compound	case	theory	r(C···H) of the scissile bond in the transition structure [Å]	ν_imag of the transition state (magnitude, slab frozen) [1/cm]	net QTAIM charge on the adsorbate in the transition state [e]	zero-point energy contribution to the forward activation barrier [eV]
reaction cyclo[C(CH3)CH2CH2CHCH]* → MeCpH* + H* on Hf/N-terminated HfN(100)	MeCpH: 1-methylcyclopentadiene	rev-vdW-DF2	1.83	701	-0.77	-0.17